crystal, space group, functional, result
hexagonal Ir6LaSi4, "P-6m2, No. 187", r2SCAN, "electrons per atom (filled shells, La 5d) 2.3; band centre from the Fermi level (filled shells, La 5d) -3.50 eV; electrons per atom (filled shells, La 4f) 0.2; band centre from the Fermi level (filled shells, La 4f) -2.28 eV; electrons per atom (filled shells, Ir 5d) 8.0; band centre from the Fermi level (filled shells, Ir 5d) -3.51 eV"
cubic AlMgCaBa, "F-43m, No. 216", r2SCAN, bulk modulus 26 GPa
YPSe3S, P-1, r2SCAN+rVV10, field gradient Vzz (Y) -3.71 ×10²¹ V/m²; field gradient's asymmetry (Y) 0.89; field gradient Vzz (P) -1.66 ×10²¹ V/m²; field gradient's asymmetry (P) 0.42; field gradient Vzz (S) 18.1 ×10²¹ V/m²; field gradient's asymmetry (S) 0.14
Ni3Cu2Si2, R-3m, r2SCAN, mean Bader charge (Ni) -0.40 e; mean Bader charge (Cu) 0.08 e; mean Bader charge (Si) 0.51 e
orthorhombic NiRb2As2, "Cmcm, No. 63", r2SCAN+rVV10 shifted to the HSE06 gap, calculated onset above band gap 0.41 eV; onset of direct absorption at 10 per μm 2.21 eV; direct absorption at 589 nm 1.8 per μm; efficiency of an ideal solar cell 0.5 μm thick by direct absorption 18.5 %
Y2Au4Al, R-3m, r2SCAN, energy of formation -0.80 eV per atom
tetragonal Al3InCu4La2, "P-4m2, No. 115", r2SCAN, permittivity at 633 nm (ε1) -0.70; permittivity at 633 nm (ε2) 13
La2Pd4GeSb3, P-4m2, r2SCAN, colour CIELAB (L*) 75; colour CIELAB (a*) -1; colour CIELAB (b*) 5; colour CIELAB (C*) 5
tetragonal Sn4ZnIr3Ba2, "P-4m2, No. 115", r2SCAN, plasma frequency 3.84 eV; rms Fermi velocity 4.39 ×10⁵ m/s; resistivity times mean free path 15.9 ×10⁻¹⁶ Ω m²; lowest plasma frequency 2.39 eV; highest plasma frequency 4.39 eV; resistivity times mean free path along best axis 12.4 ×10⁻¹⁶ Ω m²
orthorhombic Tl3Al2P3O12, "Pnma, No. 62", r2SCAN, calculated least direct gap with spin-orbit coupling 3.72 eV
orthorhombic Zn3Ba2, "Cmce, No. 64", r2SCAN, states at the Fermi level 0.75 per eV per atom
cubic CrTl2KF6, "Fm-3m, No. 225", HSE06, calculated band gap 4.63 eV
rhombohedral C12H18, "R-3, No. 148", r2SCAN+rVV10, calculated least direct gap 4.21 eV
cubic YTlFr2F6, "Fm-3m, No. 225", r2SCAN, energy of formation -3.32 eV per atom
La2RhAgIn, P21/m, r2SCAN, states at the Fermi level per eV per atom of its element (La 5d) 0.84; states at the Fermi level per eV per atom of its element (La 4f) 0.089; states at the Fermi level per eV per atom of its element (Rh 4d) 0.26; states at the Fermi level per eV per atom of its element (Ag 4d) 0.045; states at the Fermi level per eV per atom of its element (In 5s) 0.050; states at the Fermi level per eV per atom of its element (In 5p) 0.61
C3H9SBr, P21/m, HSE06, calculated band gap 5.48 eV